CF2 + bare siloxane-terminated α-quartz SiO2(0001) system, molecularly adsorbed at 0.70 per nm² | r2SCAN+rVV10 | slab deformation energy: 0.00 eV | ΔE_def of the adsorbate: 0.00 eV | ΔE_int of the deformed adsorbate and slab: -0.20 eV | nonlocal dispersion component of E_ads: -0.12 eV | ΔZPE of adsorption: 0.02 eV | harmonic wavenumber of the highest-frequency adsorbate mode: 1210 1/cm
SiCl4/anatase-TiO2(101), clean surface, molecularly adsorbed at 0.86 per nm² | r2SCAN+rVV10 (remark: at best metastable, as a reacted form is lower in r2SCAN+rVV10) | slab deformation energy: 0.02 eV | ΔE_def of the adsorbate: 0.02 eV | ΔE_int of the deformed adsorbate and slab: -0.70 eV | nonlocal dispersion component of E_ads: -0.38 eV | ΔZPE of adsorption: 0.02 eV | harmonic wavenumber of the highest-frequency adsorbate mode: 630 1/cm
SiI4 adsorbate on a bare α-Al2O3(0001) slab, molecularly adsorbed at 0.73 per nm² | r2SCAN+rVV10 (remark: at best metastable, as a reacted form is lower in r2SCAN+rVV10) | slab deformation energy: 0.14 eV | ΔE_def of the adsorbate: 0.05 eV | ΔE_int of the deformed adsorbate and slab: -1.25 eV | nonlocal dispersion component of E_ads: -0.51 eV | ΔZPE of adsorption: 0.01 eV | harmonic wavenumber of the highest-frequency adsorbate mode: 400 1/cm
SiMe3Cl adsorbed on bare Ru(0001), coverage 0.99 per nm², intact | r2SCAN+rVV10 (remark: at best metastable, as a reacted form is lower in r2SCAN+rVV10) | slab deformation energy: 0.04 eV | ΔE_def of the adsorbate: 0.06 eV | ΔE_int of the deformed adsorbate and slab: -0.97 eV | nonlocal dispersion component of E_ads: -0.49 eV
O adsorbed on Ge(111):Cl, one Cl per top Ge atom, 0.80 adsorbates per nm² | r2SCAN+rVV10 (remark: a bond of the surface opens) | slab deformation energy: 1.44 eV | ΔE_int of the deformed adsorbate and slab: -5.80 eV | nonlocal dispersion component of E_ads: -0.10 eV | ΔZPE of adsorption: 0.08 eV | harmonic wavenumber of the highest-frequency adsorbate mode: 861 1/cm
BMe3 adsorbed on hydroxylated monoclinic HfO2(-111), with 2.3 terminal OH and 2.3 bridging OH per nm², molecularly adsorbed at 0.76 per nm² | r2SCAN+rVV10 | slab deformation energy: 0.38 eV | ΔE_def of the adsorbate: 0.90 eV | ΔE_int of the deformed adsorbate and slab: -2.22 eV | nonlocal dispersion component of E_ads: -0.35 eV
N2O adsorbed on Si(111)-(1×1)-H with monolayer H termination of the top Si atoms, molecularly adsorbed at 0.87 per nm² | r2SCAN+rVV10 (remark: at best metastable, as a reacted form is lower in r2SCAN+rVV10) | slab deformation energy: 0.00 eV | ΔE_def of the adsorbate: 0.00 eV | ΔE_int of the deformed adsorbate and slab: -0.14 eV | nonlocal dispersion component of E_ads: -0.10 eV | ΔZPE of adsorption: 0.01 eV | harmonic wavenumber of the highest-frequency adsorbate mode: 2338 1/cm
GeH4 on F- and NH-terminated β-Si3N4(0001) (6.0 and 6.0 per nm², respectively), molecularly adsorbed at 0.67 per nm² | r2SCAN+rVV10 | slab deformation energy: 0.00 eV | ΔE_def of the adsorbate: 0.00 eV | ΔE_int of the deformed adsorbate and slab: -0.26 eV | nonlocal dispersion component of E_ads: -0.17 eV | ΔZPE of adsorption: 0.04 eV | harmonic wavenumber of the highest-frequency adsorbate mode: 2180 1/cm
SiH4 adsorbed on AlN(10-10), with one OH on each top Al and one H on each top N, coverage 1.08 per nm², intact | r2SCAN+rVV10 (remark: the surface is metastable, as it has a lower form) | slab deformation energy: 0.01 eV | ΔE_def of the adsorbate: 0.00 eV | ΔE_int of the deformed adsorbate and slab: -0.32 eV | nonlocal dispersion component of E_ads: -0.16 eV | ΔZPE of adsorption: 0.05 eV | harmonic wavenumber of the highest-frequency adsorbate mode: 2240 1/cm
AlMe2Cl adsorbed on bare rutile SnO2(110), molecularly adsorbed at 0.78 per nm² | r2SCAN+rVV10 (remark: at best metastable, as a reacted form is lower in r2SCAN+rVV10) | slab deformation energy: 0.60 eV | ΔE_def of the adsorbate: 1.18 eV | ΔE_int of the deformed adsorbate and slab: -4.75 eV | nonlocal dispersion component of E_ads: -0.40 eV
MoO2Cl2 adsorbed on fluorinated wurtzite ZnO(10-10), with 11.9 F per nm², coverage 0.75 per nm², intact | r2SCAN+rVV10 (remark: partly dissociated, with a bond stretched by over 18%; the surface is metastable, as it has a lower form; at best metastable, as a reacted form is lower in r2SCAN+rVV10; a bond of the surface opens) | slab deformation energy: 4.76 eV | ΔE_def of the adsorbate: 2.97 eV | ΔE_int of the deformed adsorbate and slab: -9.35 eV | nonlocal dispersion component of E_ads: -0.65 eV | ΔZPE of adsorption: 0.04 eV | harmonic wavenumber of the highest-frequency adsorbate mode: 934 1/cm
BuSH adsorbed on Mo(110), with half a layer of O in threefold hollows (2×1), molecularly adsorbed at 0.89 per nm² | r2SCAN+rVV10 (remark: at best metastable, as a reacted form is lower in r2SCAN+rVV10) | slab deformation energy: 0.16 eV | ΔE_def of the adsorbate: 0.05 eV | ΔE_int of the deformed adsorbate and slab: -1.65 eV | nonlocal dispersion component of E_ads: -0.58 eV
Mo(NMe2)4 adsorbed on bare RuO2(110), molecularly adsorbed at 0.85 per nm² | r2SCAN+rVV10 (remark: the slab's magnetism is unchecked; the slab's magnetism is probably much exaggerated; at best metastable, as a reacted form is lower in r2SCAN+rVV10) | slab deformation energy: 0.77 eV | ΔE_def of the adsorbate: 2.42 eV | ΔE_int of the deformed adsorbate and slab: -7.59 eV | nonlocal dispersion component of E_ads: -1.31 eV
SiH3(NEt2) adsorbed on bare Co(0001), molecularly adsorbed at 1.19 per nm² | r2SCAN+rVV10 (remark: partly dissociated, with a bond stretched by over 18%; at best metastable, as a reacted form is lower in r2SCAN+rVV10) | slab deformation energy: 0.16 eV | ΔE_def of the adsorbate: 2.08 eV | ΔE_int of the deformed adsorbate and slab: -4.73 eV | nonlocal dispersion component of E_ads: -0.71 eV
AlEt3 adsorbed on bare TiN(111), ending in Ti, molecularly adsorbed at 1.08 per nm² | r2SCAN+rVV10 (remark: the program warned about an electronic state; the slab's magnetism is unchecked; the slab's magnetism is probably much exaggerated; at best metastable, as a reacted form is lower in r2SCAN+rVV10) | slab deformation energy: 0.16 eV | ΔE_def of the adsorbate: 2.77 eV | ΔE_int of the deformed adsorbate and slab: -6.09 eV | nonlocal dispersion component of E_ads: -0.75 eV
AlMeCl2 adsorbed on bare NiSi(010), in the setting Pnma, whose b is the shortest axis, molecularly adsorbed at 0.89 per nm² | r2SCAN+rVV10 (remark: the thin slab distorts; the surface is metastable, as it has a lower form; at best metastable, as a reacted form is lower in r2SCAN+rVV10) | slab deformation energy: 0.20 eV | ΔE_def of the adsorbate: 1.60 eV | ΔE_int of the deformed adsorbate and slab: -3.92 eV | nonlocal dispersion component of E_ads: -0.43 eV
CF4 on pristine cubic (bixbyite) In2O3(111), molecularly adsorbed at 0.56 per nm² | r2SCAN+rVV10 | slab deformation energy: 0.00 eV | ΔE_def of the adsorbate: 0.01 eV | ΔE_int of the deformed adsorbate and slab: -0.38 eV | nonlocal dispersion component of E_ads: -0.22 eV | ΔZPE of adsorption: 0.01 eV | harmonic wavenumber of the highest-frequency adsorbate mode: 1280 1/cm
AlMe3 adsorbed on bare W(110), coverage 0.88 per nm², intact | r2SCAN+rVV10 (remark: at best metastable, as a reacted form is lower in r2SCAN+rVV10) | slab deformation energy: 0.23 eV | ΔE_def of the adsorbate: 0.60 eV | ΔE_int of the deformed adsorbate and slab: -3.08 eV | nonlocal dispersion component of E_ads: -0.59 eV
O3 adsorbed on hydroxylated hexagonal La2O3(0001) with 10.0 OH per nm², molecularly adsorbed at 0.83 per nm² | r2SCAN+rVV10 (remark: one of several forms of this termination; the surface is metastable, as it has a lower form) | slab deformation energy: 1.68 eV | ΔE_def of the adsorbate: 0.44 eV | ΔE_int of the deformed adsorbate and slab: -3.59 eV | nonlocal dispersion component of E_ads: -0.23 eV | ΔZPE of adsorption: 0.01 eV | harmonic wavenumber of the highest-frequency adsorbate mode: 1074 1/cm
AlHMe2 adsorbed on bare cubic TaN(100), distorted, molecularly adsorbed at 0.65 per nm² | r2SCAN+rVV10 (remark: the thin slab distorts; the surface is metastable, as it has a lower form) | slab deformation energy: 0.44 eV | ΔE_def of the adsorbate: 0.89 eV | ΔE_int of the deformed adsorbate and slab: -4.25 eV | nonlocal dispersion component of E_ads: -0.36 eV
SiH4 on Ir(111) precovered with 0.25 ML O in fcc sites, (2×2) cell, molecularly adsorbed at 0.98 per nm² | r2SCAN+rVV10 (remark: at best metastable, as a reacted form is lower in r2SCAN+rVV10) | slab deformation energy: 0.00 eV | ΔE_def of the adsorbate: 0.00 eV | ΔE_int of the deformed adsorbate and slab: -0.31 eV | nonlocal dispersion component of E_ads: -0.20 eV | ΔZPE of adsorption: 0.02 eV | harmonic wavenumber of the highest-frequency adsorbate mode: 2228 1/cm
Si2Cl6 adsorbed on bare bixbyite Y2O3(111), coverage 0.52 per nm², intact | r2SCAN+rVV10 (remark: at best metastable, as a reacted form is lower in r2SCAN+rVV10) | slab deformation energy: 1.59 eV | ΔE_def of the adsorbate: 3.61 eV | ΔE_int of the deformed adsorbate and slab: -7.65 eV | nonlocal dispersion component of E_ads: -0.61 eV
H2 adsorbed on the fluorinated m-ZrO2(-111) surface with a surface F density of 18.0 nm⁻², molecularly adsorbed at 0.75 per nm² | r2SCAN+rVV10 (remark: the surface is metastable, as it has a lower form) | slab deformation energy: 0.01 eV | ΔE_def of the adsorbate: 0.00 eV | ΔE_int of the deformed adsorbate and slab: -0.11 eV | nonlocal dispersion component of E_ads: -0.06 eV | ΔZPE of adsorption: 0.08 eV | harmonic wavenumber of the highest-frequency adsorbate mode: 4369 1/cm
AlMe2F adsorbed on bare Cu(111), molecularly adsorbed at 1.14 per nm² | r2SCAN+rVV10 | slab deformation energy: 0.03 eV | ΔE_def of the adsorbate: 0.40 eV | ΔE_int of the deformed adsorbate and slab: -1.48 eV | nonlocal dispersion component of E_ads: -0.39 eV